- orthorhombic Hf0.5Zr0.5O2 capacitor with W(001) electrodes and 6.0 excess oxygen atoms per nm², O atom (bonded to 2 Zr at 2.02 to 2.20 Å and 1 W at 2.09 Å; 2.4 Å from the defect's centre; 1.8 Å into the orthorhombic Hf0.5Zr0.5O2 from the electrode's outer plane that the polarization points towards) at F on O's site (2.4 Å into the orthorhombic Hf0.5Zr0.5O2 from the electrode's outer plane that the polarization points towards) in a stack: PBEsol ΔSCF on r²SCAN geometries (remark: atoms' shifts narrowly missed their lab check; one small model of the interface; the stack has a lower, rebuilt form; the oxide's binding energies are probably too high) Fermi-level-referenced O 1s binding energy (calibrated with one measured line) 530.45 eV
- aminated (001)-oriented monoclinic HfO2 with surface densities of 3.8 nm⁻² for bridging NH2 and 3.8 nm⁻² for bridging OH, surface O atom (bonded to H and 2 Hf; accepting an H bond from O, donating an H bond to O; 0.4 Å below the adsorbate-free surface's top heavy atom) beside reacted hexafluoroacetylacetone (enol) (split into C5HF6O2 (on Hf) and H (on O)), θ = 0.95 nm⁻²: r²SCAN ΔSCF on r²SCAN+rVV10 geometries (remark: its lab check passed, but had no case like this; the surface is metastable, as it has a lower form; other products may be lower) O 1s BE (vs. E_vac of the adsorbate-free surface, one-point calibration to experiment) 535.90 eV, XPS chemical shift of O 1s from the substrate component 1.19 eV, initial-state contribution to the substrate-referenced oxygen 1s binding-energy shift 0.47 eV, screening component of the substrate-referenced oxygen 1s binding-energy shift 0.72 eV
- ZnO(0001) (wurtzite, hydroxylated, 5.6 bridging OH/nm²), surface O atom (bonded to 3 Zn, and to In of the adsorbate; 0.1 Å below the adsorbate-free surface's top heavy atom) beside the adsorbed product of the step O-H* + In(acac)3 → O-In(acac)2* + Hacac, θ = 0.92 nm⁻²: PBEsol ΔSCF on r²SCAN+rVV10 geometries (remark: its lab check passed, but had no case like this; the slab has an unscreened polarization field; the slab's own field lowers the top's lines by roughly 0.2 eV against the substrate's; the product may have lower forms) O 1s BE (vs. E_vac of the adsorbate-free surface, one-point calibration to experiment) 532.83 eV, XPS chemical shift of O 1s from the substrate component -0.70 eV
- bare rutile TiO2(110), surface O atom (bonded to Mo of the adsorbate; 2.1 Å above the adsorbate-free surface's top heavy atom) beside reacted MoF6 (split into F4MoO (with O from the slab, on O and Ti) and 2 × F (on Ti)), coverage 0.87 per nm²: PBEsol ΔSCF on r²SCAN+rVV10 geometries (remark: its lab check passed, but had no case like this; other products may be lower) O 1s BE (vs. E_vac of the adsorbate-free surface, one-point calibration to experiment) 536.49 eV, XPS chemical shift of O 1s from the substrate component 0.37 eV
- amorphous Ta2O5 with 4.7 OH groups/nm², O atom (in C7H12HfNO; bonded to H and Hf, and to Ta of the surface) of the adsorbed product of the step O-Hf(C5H5)(NMe2)2* + H2O → O-Hf(C5H5)(NMe2)(OH)* + HNMe2 (earlier: HfCp(NMe2)3 binds at O-H and loses NMe2 as HNMe2), θ = 0.79 nm⁻²: r²SCAN ΔSCF on r²SCAN+rVV10 geometries (remark: its lab check passed, but had no case like this; one small patch, and a learned potential made the glass; the surface is metastable, as it has a lower form; the product may have lower forms) O 1s BE (vs. E_vac of the adsorbate-free surface, one-point calibration to experiment) 536.76 eV, XPS chemical shift of O 1s from the substrate component 1.53 eV, initial-state contribution to the substrate-referenced oxygen 1s binding-energy shift 0.65 eV, screening component of the substrate-referenced oxygen 1s binding-energy shift 0.88 eV
- p(2×1)-O/Mo(110) (0.5 ML, threefold hollow), surface O atom (bonded to 3 Mo, and to Hf of the adsorbate; 0.2 Å above the adsorbate-free surface's top heavy atom; one of 2 alike) beside reacted Hf(OtBu)4 (split into C12H27HfO3 (on O) and C4H9O (on Mo)), θ = 0.55 nm⁻²: r²SCAN ΔSCF on r²SCAN+rVV10 geometries (remark: its lab check passed, but had no case like this; other products may be lower) O 1s BE (vs. EF, one-point calibration to experiment) 530.42 eV
- low-cristobalite SiO2 (101) facet terminated by single silanols at 4.9/nm², surface O atom (bonded to Si, and to In of the adsorbate; accepting an H bond from O; 0.4 Å below the adsorbate-free surface's top heavy atom) beside the adsorbed product of the step O-InEt2* + O3 → O-InEt(OOOEt)* (earlier: InEt3 binds at O-H and loses Et as C2H6), θ = 0.61 nm⁻²: r²SCAN ΔSCF on r²SCAN+rVV10 geometries (remark: its lab check passed, but had no case like this; the product may have lower forms) O 1s BE (vs. E_vac of the adsorbate-free surface, one-point calibration to experiment) 536.46 eV, XPS chemical shift of O 1s from the substrate component -1.51 eV, initial-state contribution to the substrate-referenced oxygen 1s binding-energy shift -0.78 eV, screening component of the substrate-referenced oxygen 1s binding-energy shift -0.73 eV
- amorphous InGaZnO4 with 6.9 OH groups/nm², surface O atom (bonded to H and Ga, and to Zn of the adsorbate; donating an H bond to O; level with the adsorbate-free surface's top heavy atom) beside intact adsorbed ZnEt2, θ = 0.43 nm⁻²: HSE06 ΔSCF on r²SCAN+rVV10 geometries (remark: its lab check passed, but had no case like this; one small patch, and a learned potential made the glass; the surface is metastable, as it has a lower form) O 1s BE (vs. E_vac of the adsorbate-free surface, one-point calibration to experiment) 536.72 eV, XPS chemical shift of O 1s from the substrate component 2.19 eV
- α-Al2O3 (0001) (hydroxylated, bridging OH: 15.3 nm⁻²), O atom (in a molecule with no bond to the surface; bonded to H and O; accepting an H bond from O) of intact adsorbed H2O2, θ = 0.73 nm⁻²: HSE06 ΔSCF on r²SCAN+rVV10 geometries (remark: less sure, as electrons probably drifted into a level that the hole pulls down) O 1s BE (vs. E_vac of the adsorbate-free surface, one-point calibration to experiment) 539.09 eV, XPS chemical shift of O 1s from the substrate component 4.93 eV
- bare (010) β-Ga2O3, surface O atom (bonded to 2 Ga, and to Ga of the adsorbate; 0.3 Å above the adsorbate-free surface's top heavy atom) beside reacted GaMe3 (split into C2H6Ga (on O) and CH3 (on Ga)), θ = 0.73 nm⁻²: r²SCAN ΔSCF on r²SCAN+rVV10 geometries (remark: its lab check passed, but had no case like this; the surface is metastable, as it has a lower form; other products may be lower) O 1s BE (vs. E_vac of the adsorbate-free surface, one-point calibration to experiment) 537.24 eV, XPS chemical shift of O 1s from the substrate component 0.90 eV, initial-state contribution to the substrate-referenced oxygen 1s binding-energy shift 0.98 eV, screening component of the substrate-referenced oxygen 1s binding-energy shift -0.08 eV
- clean (-111)-oriented monoclinic ZrO2 surface, O atom (bonded to C; one of 3 alike) of intact adsorbed dicobalt hexacarbonyl tert-butylacetylene, θ = 0.75 nm⁻²: HSE06 ΔSCF on r²SCAN+rVV10 geometries (remark: its lab check passed, but had no case like this; at best metastable, as a reacted form is lower; less sure, as electrons probably drifted into a level that the hole pulls down) O 1s BE (vs. E_vac of the adsorbate-free surface, one-point calibration to experiment) 538.17 eV, XPS chemical shift of O 1s from the substrate component 2.99 eV
- AlN(0001), with OH on three in four of the top Al atoms and H2O on the rest, surface O atom (bonded to Al, and to Si of the adsorbate; level with the adsorbate-free surface's top heavy atom) beside intact adsorbed SiH2Cl2, coverage 1.00 per nm²: PBEsol ΔSCF on r²SCAN+rVV10 geometries (remark: its lab check passed, but had no case like this; the slab has an unscreened polarization field; the surface is metastable, as it has a lower form; the slab's own field lowers the top's lines by roughly 0.55 eV against the substrate's; at best metastable, as a reacted form is lower; a bond of the surface opens) O 1s BE (vs. E_vac of the adsorbate-free surface, one-point calibration to experiment) 535.53 eV